DFT results

DFT-r2SCAN gives Mo2Ni5Ir2 (space group P-1, triclinic) a ρλ along the worst axis of 14.7 ×10⁻¹⁶ Ω m². DFT-r2SCAN gives Sr2Pd5Ga4 (space group Fmmm, orthorhombic) a ρλ along the worst axis of 30.7 ×10⁻¹⁶ Ω m².